First-principles data

## perovskite-phase NaTaO3, Pnma phase, (110) film biaxially strained by -2%
DFT (LDA) results
remark: not checked against measurements
total-energy difference (strained minus stress-free cell): 29.9 meV per formula unit
⟨σ∥⟩ (tension positive): -4.9 GPa

## perovskite-phase LaLuO3, Pnma phase, (110) film biaxially strained by -2%
r2SCAN+rVV10 results
remark: not checked against measurements
total-energy difference (strained minus stress-free cell): 24.0 meV per formula unit
⟨σ∥⟩ (tension positive): -3.6 GPa